Simulation summary

formula & case & theory & remark & result \\
\hline
the reaction cyclo[C(CH3)CH2CH2CHCH]* → MeCpH* + H* on Ir(100) & MeCpH: 1-methylcyclopentadiene & harmonic transition-state theory on optB88-vdW//rev-vdW-DF2 & the same calculation in rev-vdW-DF2 missed its lab check on barriers & log10(k$_1$/s⁻¹), forward step, T = 200 °C 12.1; log10(k$_1$/s⁻¹), forward step, T = 300 °C 12.3; log10(k$_1$/s⁻¹), forward step, T = 400 °C 12.4; log10(k$_{rev}$/s⁻¹) at 300 °C, per site at unit coverages 4.4 \\
reaction Al(CH$_3$CH(CH$_2$)CH$_3$)3* → Al(CH$_3$CH(CH$_2$)CH$_3$)2* + CH$_3$CH(CH$_2$)CH$_3$* on Al/Ni-terminated NiAl(110) precovered with 7.3 CO per nm² & in-plane cell area 1.64 nm² & harmonic transition-state theory on optB88-vdW//rev-vdW-DF2 & the same calculation in rev-vdW-DF2 missed its lab check on clean surfaces' barriers; it may split as it lands; the barrier may be far too high, as the top wasn't joined to the reactant; no saddle, as the path falls straight to the products; may be too fast, as any rise to the separated fragments isn't counted & log10(k$_1$/s⁻¹), forward step, T = 200 °C 2.7; log10(k$_1$/s⁻¹), forward step, T = 300 °C 4.2; log10(k$_1$/s⁻¹), forward step, T = 400 °C 5.2 \\
elementary step CH$_3$CCHC(CH$_2$)O* → CH$_3$CCHCCH$_2$* + O* on the Al/Cu-terminated θ-CuAl$_2$(101) surface & - & harmonic transition-state theory on optB88-vdW//rev-vdW-DF2 & the same calculation in rev-vdW-DF2 missed its lab check on barriers & log10(k$_1$/s⁻¹), forward step, T = 200 °C 10.0; log10(k$_1$/s⁻¹), forward step, T = 300 °C 10.6; log10(k$_1$/s⁻¹), forward step, T = 400 °C 11.0; log10(k$_{rev}$/s⁻¹) at 300 °C, per site at unit coverages 0.6 \\
acac* + H$_2$O* → Hacac* + OH* on Rh(100) & Hacac: acetylacetone (enol), acac: acetylacetonate & harmonic transition-state theory on rev-vdW-DF2 & this method missed its lab check on barriers & log10 of the forward reaction rate per site in s⁻¹ at unit coverages and 200 °C 10.4; log10 of the forward reaction rate per site in s⁻¹ at unit coverages and 300 °C 10.3; log10 of the forward reaction rate per site in s⁻¹ at unit coverages and 400 °C 10.3; log10(k$_{rev}$/s⁻¹) at 300 °C, per site at unit coverages 9.5 \\
step Ru(acac)2(CO)$_2$* → Ru(acac)2(CO)* + CO* on the (10$\bar{1}$5) face of ruthenium precovered by 8.9 H atoms per nm² & 1.69 nm² cell, acac: acetylacetonate & harmonic transition-state theory on RPBE//rev-vdW-DF2 & may be too fast, as any rise to the separated fragments isn't counted; the reactant is unbound in this method, so this means little & log10(k$_1$/s⁻¹), forward step, T = 200 °C 12.5; log10(k$_1$/s⁻¹), forward step, T = 300 °C 12.6; log10(k$_1$/s⁻¹), forward step, T = 400 °C 12.6 \\
reaction TiCpCl3* → TiCl3* + (Cp)* on Al-terminated Al3Ti(110) precovered with 2.9 CH3CH(CH2)CH3 per nm² & in-plane cell area 1.4 nm² & harmonic transition-state theory on r²SCAN+rVV10//rev-vdW-DF2 & the same calculation in rev-vdW-DF2 missed its lab check on clean surfaces' barriers; the program warned about an electronic state; the barrier may be too high, as the path starts above the reactants' lowest state; the layer rearranges into a higher form than its reference, and a lower one may exist; the search may have missed a lower arrangement of the layer; may be too fast, as any rise to the separated fragments isn't counted & log10(k$_1$/s⁻¹), forward step, T = 200 °C -6.4; log10(k$_1$/s⁻¹), forward step, T = 300 °C -3.2; log10(k$_1$/s⁻¹), forward step, T = 400 °C -0.9 \\
bond-breaking step that turns adsorbed HfH(NH$_2$)F into adsorbed HfH(NH$_2$) plus fluorine adatom on Hf/N-terminated HfN(100) & - & harmonic transition-state theory on rev-vdW-DF2 & this method missed its lab check on barriers & log10(k$_1$/s⁻¹), forward step, T = 200 °C 1.5; log10(k$_1$/s⁻¹), forward step, T = 300 °C 3.5; log10(k$_1$/s⁻¹), forward step, T = 400 °C 4.9; log10(k$_{rev}$/s⁻¹) at 300 °C, per site at unit coverages 5.9 \\
RuCl(CO)(ads) → RuCl(ads) + CO(ads) on mixed-terminated (Al/Ru) RuAl(110) & - & harmonic transition-state theory on r²SCAN+rVV10//rev-vdW-DF2 & the same calculation in rev-vdW-DF2 missed its lab check on barriers; the barrier may be too low, as DFT didn't follow the whole path; an earlier saddle may be higher; the slab's lower magnetic state isn't used & log10(k$_1$/s⁻¹), forward step, T = 200 °C 8.9; log10(k$_1$/s⁻¹), forward step, T = 300 °C 9.7; log10(k$_1$/s⁻¹), forward step, T = 400 °C 10.2; log10(k$_{rev}$/s⁻¹) at 300 °C, per site at unit coverages 6.9 \\
reaction Co(Me-amd)2* → Co(Me-amd)* + Me-amd* on Co/Si-terminated CoSi2(110) & Me-amd: N,N'-dimethylacetamidinate & harmonic transition-state theory on RPBE//rev-vdW-DF2 & DFT didn't follow the whole path & log10(k$_1$/s⁻¹), forward step, T = 200 °C 5.7; log10(k$_1$/s⁻¹), forward step, T = 300 °C 6.8; log10(k$_1$/s⁻¹), forward step, T = 400 °C 7.7; log10(k$_{rev}$/s⁻¹) at 300 °C, per site at unit coverages -22.1; log₁₀ of the surface reaction probability per collision from the gas phase at 300 °C -14.1 \\
the reaction OH* → H* + O* on Si-terminated Mo3Si(110) precovered with 11.8 O per nm² & 1.35 nm² cell & harmonic transition-state theory on optB88-vdW//rev-vdW-DF2 & the same calculation in rev-vdW-DF2 missed its lab check on clean surfaces' barriers; the surface itself rearranges; the layer has a lower arrangement that the search missed; the layer rearranges into a higher form than its reference, and a lower one may exist & log10(k$_1$/s⁻¹), forward step, T = 200 °C -2.0; log10(k$_1$/s⁻¹), forward step, T = 300 °C 0.5; log10(k$_1$/s⁻¹), forward step, T = 400 °C 2.3 \\
the reaction cyclo[CH2CH2CH2CH2CHCH]* → cyclo[CH2CH2CH2CHCHCH]* + H* on Si-terminated hexagonal MoSi2(10-11) & - & harmonic transition-state theory on rev-vdW-DF2 & this method missed its lab check on barriers & log10(k$_1$/s⁻¹), forward step, T = 200 °C -0.6; log10(k$_1$/s⁻¹), forward step, T = 300 °C 1.8; log10(k$_1$/s⁻¹), forward step, T = 400 °C 3.5; log10(k$_{rev}$/s⁻¹) at 300 °C, per site at unit coverages 4.4; log₁₀ of the surface reaction probability per collision from the gas phase at 300 °C -4.4 \\
the reaction Ni(tmeda)Cl2* → NiCl2* + tmeda* on Ni/Si-terminated NiSi(111) precovered with 3.9 I per nm² & 1.54 nm² cell, tmeda: tetramethylethylenediamine & harmonic transition-state theory on optB88-vdW//rev-vdW-DF2 & the same calculation in rev-vdW-DF2 missed its lab check on clean surfaces' barriers; the path may rise further; only an estimate, as no saddle converged; may be too fast, as any rise to the separated fragments isn't counted & log10(k$_1$/s⁻¹), forward step, T = 200 °C 7.9; log10(k$_1$/s⁻¹), forward step, T = 300 °C 8.6; log10(k$_1$/s⁻¹), forward step, T = 400 °C 9.1 \\
reaction Al(CH3)2(Cp)* → Al(CH3)(Cp)* + CH3* on Al/Cu-terminated η2-CuAl(001) (axes b < c < a) & - & harmonic transition-state theory on RPBE//rev-vdW-DF2 & - & log10(k$_1$/s⁻¹), forward step, T = 200 °C 12.5; log10(k$_1$/s⁻¹), forward step, T = 300 °C 12.5; log10(k$_1$/s⁻¹), forward step, T = 400 °C 12.5; log10(k$_{rev}$/s⁻¹) at 300 °C, per site at unit coverages 11.9; log₁₀ of the surface reaction probability per collision from the gas phase at 300 °C -4.3 \\
the reaction cyclo[CH2CH2CH2CH2CH2]* → cyclo[CH2CH2CH2CH2CH]* + H* on Si/Ti-terminated C54-TiSi2(131) (axes a < b < c) & - & harmonic transition-state theory on rev-vdW-DF2 & this method missed its lab check on barriers & log10(k$_1$/s⁻¹), forward step, T = 200 °C 6.0; log10(k$_1$/s⁻¹), forward step, T = 300 °C 7.1; log10(k$_1$/s⁻¹), forward step, T = 400 °C 7.8; log10(k$_{rev}$/s⁻¹) at 300 °C, per site at unit coverages 8.4; log₁₀ of the surface reaction probability per collision from the gas phase at 300 °C -3.2 \\
reaction N2H4* → 2 NH2* on Mo(110) precovered with 1.1 PhMe per nm² & in-plane cell area 1.75 nm² & harmonic transition-state theory on RPBE//rev-vdW-DF2 & - & log10(k$_1$/s⁻¹), forward step, T = 200 °C 10.9; log10(k$_1$/s⁻¹), forward step, T = 300 °C 11.4; log10(k$_1$/s⁻¹), forward step, T = 400 °C 11.7; log10(k$_{rev}$/s⁻¹) at 300 °C, per site at unit coverages -12.5 \\
the reaction HfI4* + H* → HfI3* + HI* on Si-terminated HfSi(210) (axes b < c < a) & - & harmonic transition-state theory on RPBE//rev-vdW-DF2 & - & log10 of the forward reaction rate per site in s⁻¹ at unit coverages and 200 °C -6.3; log10 of the forward reaction rate per site in s⁻¹ at unit coverages and 300 °C -2.9; log10 of the forward reaction rate per site in s⁻¹ at unit coverages and 400 °C -0.5; log10(k$_{rev}$/s⁻¹) at 300 °C, per site at unit coverages 6.0 \\
reaction NbH3Cp2* → NbH2Cp2* + H* on Si-terminated NbSi2(10-12) precovered with 4.9 I per nm² & in-plane cell area 2.05 nm² & harmonic transition-state theory on r²SCAN+rVV10//rev-vdW-DF2 & the same calculation in rev-vdW-DF2 missed its lab check on clean surfaces' barriers; the surface itself rearranges; may be too fast, as any rise to the separated fragments isn't counted & log10(k$_1$/s⁻¹), forward step, T = 200 °C 4.7; log10(k$_1$/s⁻¹), forward step, T = 300 °C 6.2; log10(k$_1$/s⁻¹), forward step, T = 400 °C 7.2 \\
CCHCHCHCHC(ads) → 2 CHCHC(ads) on Mo$_5$Si$_3$(110) with Si termination & - & harmonic transition-state theory on RPBE//rev-vdW-DF2 & - & log10(k$_1$/s⁻¹), forward step, T = 200 °C -3.7; log10(k$_1$/s⁻¹), forward step, T = 300 °C -0.7; log10(k$_1$/s⁻¹), forward step, T = 400 °C 1.3; log10(k$_{rev}$/s⁻¹) at 300 °C, per site at unit coverages 4.9 \\